First-principles data

compound, symmetry, system, theory, remark, result
"AlN(10-10), with one NH2 on each top Al and one H on each top N", -, "surface N atom (bonded to 2 H and Al, and to Al of the adsorbate; donating 2 H bonds to N; level with the adsorbate-free surface's top heavy atom) beside the adsorbed product of the step N-AlMeCl* + NH3 → N-AlCl(NH2)* + CH4 (earlier: AlMe2Cl monomer binds at N-H and loses Me as CH4), coverage 1.08 per nm²", r2SCAN+rVV10, the product may have lower forms, shortest bond length N-H 1.02 Å; longest bond length N-H 1.03 Å; bond length N-Al 1.89 Å; bond length N-Al (to the adsorbate) 1.92 Å; shortest hydrogen-bond length from H to its acceptor (donated to N) 2.17 Å
"AlMe2Cl adsorbed on GaN(10-10), with one F on each top Ga and one H on each top N", -, "coverage 1.01 per nm², intact", HSE06-D3//r2SCAN+rVV10, "not checked against measurements; counts from the monomer, though the vapour can be largely dimers; at best metastable, as a reacted form is lower in r2SCAN+rVV10", adsorption energy (negative if bound) -1.43 eV
Mg_Ga + H near the interface of amorphous Al2O3 on amorphous InGaZnO4, -, "a-InGaZnO4 side of interface 1, d = 2.3 Å", TASK, one site in one model; one charge is only metastable; includes a wider rearrangement of the stack; the same calculation in HSE06 missed its lab check, transition level above valence band of amorphous InGaZnO4 (+2/0) -0.06 eV; transition level above valence band of amorphous InGaZnO4 (+1/0) -0.74 eV
diffusion of the Al self-interstitial along the metastable form of the coincidence interface of IrAl(110) with O-terminated α-quartz SiO2(0001), -, "10:6 supercell match, relative rotation 0°, with the strain (1.4% and -0.6%) applied to SiO2", r2SCAN meta-GGA, this method missed its lab check; an idealized interface; the clean interface may be only metastable, segregation energy from the same defect in bulk IrAl (negative if bound) -10.84 eV
gas-phase dissociative electron attachment e⁻ + RuMeF2 → RuF2⁻ + CH3, -, -, r2SCAN-D4//ωB97X-D3(BJ), not checked against measurements, thermochemical threshold energy at 0 K 0.18 eV
aqueous [CrF6]³⁻ ion, -, S = 3/2 state in an octahedral environment, B3LYP-D4/C-PCM with no outer waters, -, zero-point energy 27.5 kJ/mol; harmonic wavenumber of the symmetric stretch of the bonds to Cr 470 cm-1; coordination number of Cr 6
amorphous GaZnO_x (Ga/Zn = 5/1), -, "Ga atom (bonded to 4 O; 3.61 Å from the defect) at an O vacancy (charge 0; the missing O was bonded to 2 Ga and 2 Zn; nearest metals Ga at 1.5 Å, Ga at 1.7 Å, Zn at 2.5 Å, Zn at 2.6 Å and Ga at 3.3 Å)", r2SCAN meta-GGA, such values missed their lab check; a learned potential made the glass, quadrupole coupling C_Q of ⁷¹Ga 9.4 MHz; field-gradient asymmetry η 0.84
BaTiO3(001) thin-film capacitor (polar tetragonal P4mm phase) with Ru-terminated RuAl(001) electrodes at zero bias (short circuit), -, "16 cation planes thick, ending in TiO2 below and BaO above, CsCl-type RuAl strained to fit the film, abrupt single-domain model", PBEsol on r2SCAN+rVV10 geometries, "not checked against measurements; the electrode is strained by up to 5.9%; carriers spilled into the film in r2SCAN+rVV10, so barriers and fields reflect a pinned band edge, not the interface; such voltages were far off in lab checks, mostly with the wrong sign", "built-in voltage (top electron barrier minus bottom, at zero displacement field) -0.39 V"
4H-carborundum, No. 186, "(O_i + V_Si) complex, 4H polytype, charge +1, spin 1/2, on the hexagonal site of Si, about Cs symmetry, nucleus: C with 4 Si at 1.88 to 1.89 Å, 2.88 Å from the atom with the most spin, mean of 2 alike", HSE06 hybrid DFT, "a lower, rearranged state exists", isotropic ¹³C hyperfine coupling a 19.4 MHz; axial ¹³C hyperfine coupling b (A∥ = a + 2b) 4.15 MHz; net spin on the atom (in its Voronoi cell) 0.039 electrons; net s spin on the atom (in its PAW sphere) 0.003 electrons; net p spin on the atom (in its PAW sphere) 0.021 electrons
alpha-aluminium oxide, No. 167, Ti_i defect, G0W0 from r2SCAN + r2SCAN relaxation energies, a lower state may be missing; the guest may have taken a host atom's site; less sure for a partly filled d or f shell; an unsure finite-size correction; the host's gap may be too narrow; not converged with the cell's size; not checked against measurements, transition level above valence band (+4/+3) 3.52 eV
fluorite-type CoSi2, Fm-3m, "Zr migration by the vacancy mechanism, path: the lowest for long-range travel, on Co's site, paired with a vacancy of Co", DFT (PBEsol), not checked against measurements, migration barrier 2.29 eV
a-In-Ga-Zn-O (In:Ga:Zn = 3:1:2) containing an H_i defect, -, "per-site values, averaged", DD-PBE0, "a learned potential made the glass; not checked against measurements; some of its traps are shallow in r2SCAN, and may ionise in a larger cell", "transition level below conduction band (+1/-1) -0.59 eV; transition level below conduction band (+1/-1, after any downhill hop at each charge) -0.60 eV"
adsorbate-free Ir(111), -, "surface Ir atom (bonded to H and 9 Ir; level with the adsorbate-free surface's top heavy atom) beside the adsorbed product of the step Me* → CH2* + H* (earlier: Me is adsorbed alone), coverage 0.98 × 10¹⁴ cm⁻²", r2SCAN on r2SCAN+rVV10 geometries, the product may have lower forms, "Bader charge of Ir (ground state) -0.05 e; Bader charge of Ir (with the core hole, counting its charge) -0.21 e"
"InGaZnO4 (amorphous, low density, 5.53 g/cm³)", -, H that isn't a hydroxyl's at an O vacancy holding one H (charge 0; with one electron trapped on metals), LAK on r2SCAN geometries, not checked against measurements; a learned potential made the glass; such forms are almost never the stable ones; some sites may ionize in a larger cell, isotropic ¹H hyperfine coupling (mean over 16 sites) 52 MHz; isotropic ¹H hyperfine coupling (lowest of 16 sites) 4 MHz; isotropic ¹H hyperfine coupling (highest of 16 sites) 196 MHz; scatter (1σ) of the isotropic ¹H hyperfine coupling (over 16 sites) 49 MHz; isotropic ¹H hyperfine coupling (mean over the 3 sites where it's bonded to 1 Ga) 17 MHz; isotropic ¹H hyperfine coupling (mean over the 5 sites where it's bonded to 1 In and 1 Ga) 34 MHz
silicon (100) surface in the 2×1 reconstruction with one chlorine atom bonded to each dimer atom, -, "surface Si atom (bonded to 3 Si, and to F of the adsorbate; 3.3 Å below the adsorbate-free surface's top heavy atom) beside reacted ClF3 (split into Cl (on Si) and 3 × F (on Si)), coverage 0.85 × 10¹⁴ cm⁻²", r2SCAN+rVV10, other products may be lower, shortest bond length Si-Si 2.32 Å; longest bond length Si-Si 2.37 Å; bond length Si-F (to the adsorbate) 1.63 Å
bixbyite indium sesquioxide, No. 206, "(O_i + Si_In) complex, charge +2, spin 1/2, on the In site with 6 O at a mean 2.19 Å, about C1 symmetry, nucleus: In with 6 O at 2.07 to 2.49 Å, 3.09 Å from the atom with the most spin", r2SCAN on HSE06 geometries, -, net spin on the atom (in its Voronoi cell) 0.002 electrons
monoclinic HfO2, P21/c, "Na on Hf's site, net spin 3 μB at charge +2 and 2 μB at charge +1", HISS + one-dimensional multiphonon theory with HSE06 coupling, "the spin is unsure; the same atoms are lower as another defect; the host also self-traps holes; from an extrapolated curve; such values missed their lab check badly, and real capture can be far faster", direct multiphonon capture cross-section at 300 K (hole capture at charge +1) 2e-17 cm²
baddeleyite (zirconium oxide), -, "Cu_Zr defect, charge +2, spin 3/2, about C1 symmetry, nucleus: Zr with 7 O at 2.04 to 2.36 Å, 2.36 Å from the atom with the most spin", HSE06 hybrid DFT, "hardly checked against measurements for such a metal; a lower, rearranged state exists; the ground state is unsure; the isotropic part lacks core polarization", axial ⁹¹Zr hyperfine coupling b (A∥ = a + 2b) -0.20 MHz
isolated neutral Kr–Ag atom pair, -, "lowest electronic state found, classical scattering, repulsive part of the potential, vs. center-of-mass energy", scalar-relativistic MP2, not checked against measurements, momentum-transfer cross section (at 100 eV) 4.73 Å²; momentum-transfer cross section (at 300 eV) 3.04 Å²
CuAl2, I4/mcm, "F trapped at a vacancy of Al, F next to 2 Al", RPBE on rescaled r2SCAN geometries, not checked against measurements, "binding energy of interstitial F to the vacancy (positive if they attract, without zero-point energy) 0.63 eV; binding energy of interstitial F to the vacancy (positive if they attract, with zero-point energy from r2SCAN) 0.64 eV"
TiN, Fm-3m, "in uniaxial strain normal to (110), lateral lattice held", r2SCAN meta-GGA, "run without spin, though a magnetic state lies lower at the highest stress; past the first instability in r2SCAN", stiffness of the softest long-wavelength acoustic wave (at 9% tensile strain) 104.0 GPa; stiffness of the softest long-wavelength acoustic wave (at 12% tensile strain) 66.9 GPa; stiffness of the softest long-wavelength acoustic wave (at 21% tensile strain) -10.5 GPa
CH2OH(ads) → HCHO(ads) + H(ads) on the W(110) surface, -, -, r2SCAN+rVV10//rev-vdW-DF2, not checked against measurements, reaction energy (each species adsorbed separately) -1.45 eV
Ir6 cluster on Ag(111), -, "putative global minimum, unreacted with the surface", RPBE, the same calculation in r2SCAN+rVV10 missed its lab check; rests on an intact structure that is metastable against reacting with the surface, energy to detach one atom as an isolated adatom 3.01 eV
rutile TiO2 supercell (8 formula units) with 1 Al and 1 Ta substituting for Ti atoms, -, "lowest-energy configuration found, (110) film epitaxially strained to SnO2, space group Cm, axes of the ideal rutile cell with a ≤ b", r2SCAN+rVV10, "not checked against measurements; functionals give different space groups; for one orientation of the dopants; from finite fields, so perhaps 2-3% low", optical permittivity along a 5.53; optical permittivity along b 5.53; optical permittivity along c 5.97